Simulation summary

We ran DFT-r2SCAN on neutral H_{i} in MnNi6Zn (space group P-6m2) (24-atom simulation cell) and found that its density of states within about 0.4 eV of the Fermi level is 0.703 states/eV per atom, its spin polarisation near the Fermi level is -47.94 %, its net spin moment of the cell is 20.74 μB and its largest spin moment on one atom is 3.645 μB.

We ran TPSS on neutral V_{Fe} in Fe2Al3 (space group I4/mmm) (25-atom simulation cell) and found that its density of states within about 0.4 eV of the Fermi level is 0.687 states/eV per atom, its spin polarisation near the Fermi level is -34.51 %, its net spin moment of the cell is 4.086 μB and its largest spin moment on one atom is 0.991 μB.

We ran DFT-HSE06 on In_{Al} (5-fold site) in Ti2CoCu3Al2 (space group Pm) (12.5% In doping) and found that its density of states within about 0.4 eV of the Fermi level is 0.417 states/eV per atom.

When Cd_{Ti} in Ti2Ag (space group I4/mmm) (10% Cd doping) is calculated with DFT-HSE06, the density of states within about 0.4 eV of the Fermi level is 0.448 states/eV per atom.

When Pb_{Ag} in L1₂-ordered Pt3Ag (12.5% Pb doping) is calculated with DFT-PBEsol, the density of states within about 0.4 eV of the Fermi level is 0.866 states/eV per atom.

When Sc3HfC2Sb2 (space group P3m1) is calculated with N12-SX, the density of states within about 0.4 eV of the Fermi level is 0.353 states/eV per atom.

When neutral Sn_{Hf} in HfSnSe2Te2 (space group P-3m1) (24-atom simulation cell) is calculated with revTPSS, the density of states within about 0.4 eV of the Fermi level is 0.229 states/eV per atom.

When H_{N} (site 1 of 2) in Ta3CN2 (space group P-6m2) (1 out of 16) is calculated with DFT-r2SCAN, the density of states within about 0.4 eV of the Fermi level is 0.316 states/eV per atom.

When La2TiIr4Ge3 (space group P-4m2) is calculated with DFT-r2SCAN, the density of states within about 0.4 eV of the Fermi level is 0.631 states/eV per atom.

When KTlInTiCl6 (space group R3) is calculated with vdW-DF, the density of states within about 0.4 eV of the Fermi level is 0.415 states/eV per atom, the spin polarisation near the Fermi level is 99.66 %, the largest spin moment on one atom is 0.939 μB and the energy of mixing from Tl2InTiCl6 and K2InTiCl6 in the R-3 structure is 1.014 meV/atom.

We ran r²SCAN+rVV10 on Ni_{Al} (site 2 of 3) in La2PtPd3Al4 (space group P-4m2) (1 out of 16) and found that its density of states within about 0.4 eV of the Fermi level is 0.676 states/eV per atom.

We ran optB88-vdW on Mg4Ag3Sn (space group R-3m) and found that its density of states within about 0.4 eV of the Fermi level is 0.283 states/eV per atom.

We ran DFT-r2SCAN on neutral N_{i} in Ca5TaN4F2 (space group Amm2) (36-atom simulation cell) and found that its density of states within about 0.4 eV of the Fermi level is 0.000 states/eV per atom.

We ran DFT-PBEsol on Nb substituting for Mo in Ti2WMoC3 (space group P1) (1 in 4) and found that its density of states within about 0.4 eV of the Fermi level is 0.362 states/eV per atom.

We ran DFT-r2SCAN on ScFeGa3 (space group Pm-3m) and found that its density of states within about 0.4 eV of the Fermi level is 0.482 states/eV per atom, its spin polarisation near the Fermi level is -23.82 % and its largest spin moment on one atom is 1.276 μB.

When Al_{Ge} (8-fold site) in Pd25Ge9 (space group P-3) (1 out of 9) is calculated with DFT-HSE06, the density of states within about 0.4 eV of the Fermi level is 0.334 states/eV per atom.

When Ti6CoS2 (space group P31m) is calculated with r²SCAN+rVV10, the density of states within about 0.4 eV of the Fermi level is 0.671 states/eV per atom.

When Al_{Pt} (11-fold site) in Pt2Si (diplatinum silicide) (space group P-62m) (8.33% Al doping) is calculated with DFT-HSE06, the density of states within about 0.4 eV of the Fermi level is 0.159 states/eV per atom.

We ran DFT-PBEsol on LiSc4AgZn2 (space group C2/m) and found that its density of states within about 0.4 eV of the Fermi level is 1.028 states/eV per atom.

When Ti5C4N (space group R-3m) is calculated with BLYP, the density of states within about 0.4 eV of the Fermi level is 0.235 states/eV per atom.

We ran BEEF-vdW on cubic BaFeO3 (space group Pm-3m) and found that its density of states within about 0.4 eV of the Fermi level is 0.274 states/eV per atom, its spin polarisation near the Fermi level is -24.17 % and its largest spin moment on one atom is 2.903 μB.

When neutral W_{i} in WMo2VSe8 (space group P3m1) (36-atom simulation cell) is calculated with r²SCAN+rVV10, the density of states within about 0.4 eV of the Fermi level is 0.081 states/eV per atom, the net spin moment of the cell is 0.000 μB and the largest spin moment on one atom is 0.000 μB.

We ran DFT-HSE06 on neutral La_{Sc} in La2Sc2Ge2N (space group I4/mmm) (35-atom simulation cell) and found that its density of states within about 0.4 eV of the Fermi level is 0.466 states/eV per atom.

When neutral V_{Se} (site 1 of 3) in Ti5Se8 (space group C2/m) (26-atom simulation cell) is calculated with HSE12s, the density of states within about 0.4 eV of the Fermi level is 0.339 states/eV per atom.

We ran DFT-HSE06 on B2 cobalt aluminide (space group Pm-3m) and found that its density of states within about 0.4 eV of the Fermi level is 0.233 states/eV per atom.

When MgCo4Ge6 (space group I-42m) is calculated with DFT-PBEsol, the density of states within about 0.4 eV of the Fermi level is 0.350 states/eV per atom.

We ran DFT (LDA) on neutral V_{N} (site 3 of 6) in In7N6As (space group P1) (28-atom simulation cell) and found that its density of states within about 0.4 eV of the Fermi level is 0.145 states/eV per atom.

We ran HSE03 on Nb7Pt (space group R-3m) and found that its density of states within about 0.4 eV of the Fermi level is 0.670 states/eV per atom.

We ran DFT-PBEsol on neutral S_{i} in MnSnIn4S8 (space group R3m) (28-atom simulation cell) (remark: not the ground state) and found that its density of states within about 0.4 eV of the Fermi level is 0.251 states/eV per atom, its spin polarisation near the Fermi level is -67.33 %, its net spin moment of the cell is 4.046 μB and its largest spin moment on one atom is 2.251 μB.

We ran mBEEF on neutral V_{Fe} in ZrFeRhGa (space group F-43m) (32-atom simulation cell) and found that its density of states within about 0.4 eV of the Fermi level is 0.280 states/eV per atom.

When FeCo2Pd2 (space group Cm) is calculated with DFT-r2SCAN, the density of states within about 0.4 eV of the Fermi level is 0.813 states/eV per atom, the spin polarisation near the Fermi level is -65.48 % and the largest spin moment on one atom is 3.068 μB.

When a neutral Sc-on-Ca antisite in CaScAu4Al2 (space group R-3m) (32-atom cell) is calculated with r²SCAN+SOC, the density of states within about 0.4 eV of the Fermi level is 0.389 states/eV per atom.